Computed values

DFT-HSE06 run on orthorhombic Mg2GaNbN4 (magnesium gallium niobium nitride) (No. 31) finished: theoretical Eg = 4.16 eV
DFT-HSE06 run on monoclinic C8H6Mn2O6S3 (No. 11) finished: theoretical Eg = 3.70 eV
DFT-HSE06 run on triclinic C12H16Cd5Cl2N28O2 (No. 2) finished: theoretical Eg = 4.57 eV
r2SCAN+rVV10 run on triclinic NbS2 (niobium sulfide) (No. 1) finished: theoretical Eg = 0.00 eV [lab value: NbS2 (phase not stated): band gap 0 eV (a metal, no gap)]